DFT results

We ran PBEsol on r²SCAN+rVV10 geometries on a free-standing (211) slab of antipolar orthorhombic (Pbca) ZrO2 with 5 cation layers (pristine surface, indexed using lattice parameters 10.1, 5.3 and 5.1 Å) (remark: not checked against measurements) and found that its E_surf (mean of both faces) is 1.19 J/m^2, its E_rel (reference: bulk monoclinic P21/c) is 380.0 meV per cation, its relative energy of the parent bulk polymorph, referenced to bulk monoclinic P21/c is 41.0 meV per cation and its abs(E_vac(top face) − E_vac(bottom face)) is 0.00 eV.
We ran LAK + Landauer transport on the fcc Ir(111)/Cl (6.9 atoms/nm²)/fcc Ir(111) interface (bottom-to-top order, close-packed directions parallel, both leads aligned) (remark: the same calculation in r2SCAN missed its lab check on sharp joins of pure metals; an idealized interface) and found that its resistance–area product (RA) is 1.06 fΩ m², its mean electron reflectivity is 66.3 % and its ballistic Landauer conductance per unit area is 0.6268 ×10¹⁵ S/m².
We ran RPBE-D3//r²SCAN+rVV10 on HfI4 on clean α-Al2O3(0001) (adsorbed as the whole molecule, 0.73 per square nanometre) (remark: not checked against measurements; at best metastable, as a reacted form is lower in r2SCAN+rVV10) and found that its adsorption energy, negative when adsorption is favourable is -3.67 eV.
When an In atom (with a share of the trapped electrons; neighbours O at 2.12, 2.16, 2.23, 2.29 and 2.41 Å; nearest metal In at 2.87 Å; 3.69 Å from the defect) at interstitial H (charge -1; as a hydroxyl; nearest metals Ga at 2.6 Å, In at 2.6 Å, Ga at 2.6 Å, In at 2.7 Å and Ga at 3.1 Å) in amorphous InGaZnO_x (In/Ga/Zn molar ratio 2/2/1) is calculated with r²SCAN ΔSCF (remark: not checked against measurements; a learned potential made the glass; it may ionize in a larger cell; metals trap two of the electrons, and in HSE06 such forms are almost never as stable as charge +1; without the cell's charged background, about 0.2 eV higher per unit of positive charge), the In 3d BE shift vs. mean In BE of the defect-free film is -0.08 eV.